At the r2SCAN level, B1 C1 P1 Si1 in R3m, no. 160 (temperature: 300) shows a lattice thermal conductivity along c at 300 K by the Boltzmann equation in r2SCAN of 286.10 W/(m K).